Calculated properties

A Ge atom (bonded to 3 Ge at 2.55 to 2.64 Å; 0.0 Å from the defect's centre; 0.3 Å into the amorphous GeO2 from the interface) at a Ge dangling bond (backed by three Ge) (charge -1; 0.3 Å into the amorphous GeO2 from the interface) in a stack of GeO2/Ge(001) stack (structure 2) was studied in HSE06 ΔSCF (remark: atoms' shifts narrowly missed their lab check; one small model of the interface; includes this model's interface dipole), where its core-level Ge 2p binding-energy shift (relative to the mean line inside the Ge without the defect) equals -0.77 eV.

Within HSE06 ΔSCF, a Ge atom (bonded to 3 Si at 2.37 to 2.41 Å and 1 Ge at 2.44 Å; 3.8 Å from the defect's centre; 4.9 Å into the Si0.5Ge0.5 from the interface) at a Ge vacancy (charge -1; spin moment 1 μB; 2.1 Å into the Si0.5Ge0.5 from the interface) in a stack of pseudomorphic Si0.5Ge0.5 on Si(001) (remark: atoms' shifts narrowly missed their lab check; one small model of the interface; the mean of any spin-split line) is found to have a core-level Ge 2p binding-energy shift (relative to the same atom without the defect) of -0.31 eV.